DFT results

CaMgTi2O6 (space group R3), pair: Ca Mg
functional: PET-MAD, in a cluster expansion on structures that the potential relaxed and DFT didn't
disordering temperature from a cluster expansion fitted to a machine-learning potential: 1190 K
temperature of complete disorder from a cluster expansion fitted to a machine-learned potential: 1260 K
antisite fraction at 1000 K from an MLIP-based cluster expansion: 8.3 %
energy of ordering from the cluster expansion of a machine-learned force field: 13 meV per atom

Fe3Al2Si4 (space group Cmcm), pair: Al Si
functional: PET-OMATPES, in a cluster expansion on structures that the potential relaxed and DFT didn't
disordering temperature from a cluster expansion fitted to a machine-learning potential: 1500 K
antisite fraction at 1000 K from an MLIP-based cluster expansion: 14.3 %
energy of ordering from the cluster expansion of a machine-learned force field: 65 meV per atom